{"compound": "IrRu7B16", "space_group": "Pmm2", "system": "(1 2 0) face", "method": "DFT-r2SCAN", "γ_surf [J/m2]": 1.95}
{"compound": "CsLa5Ni12Ge12", "space_group": "P4/mmm", "method": "DFT-r2SCAN", "magnetic moment per atom [μB/atom]": 0.00}
{"compound": "Mg5TeSe4", "space_group": "R-3m", "method": "DFT-r2SCAN", "magnetic moment per atom [μB/atom]": 0.00}
{"compound": "Gd7LuSi6O24", "space_group": "R3", "method": "r2SCAN+U ΔSCF", "Stokes shift of Ce(III) luminescence [eV]": 0.32}